Computed values

Ni2GaAs [Pmn21] / LDA (remark: doubtful) / Fermi-level density of states: 0.362 states/eV per atom
BiCuH4 [Cmmm], 2 GPa / optB88-vdW / Fermi-level density of states: 0.199 states/eV per atom
germanium dioxide [Fm-3m] / PBE / Fermi-level density of states: 0.079 states/eV per atom / total energy with respect to the P3221 structure: 516.0 meV per atom
Fe4RbCsAs4 [Cmmm], -2.4% isotropic strain within the (100) plane / PBEsol / Fermi-level density of states: 0.888 states/eV per atom / spin polarization around the Fermi energy: -68.52 % / largest atomic spin magnetic moment: 0.903 μB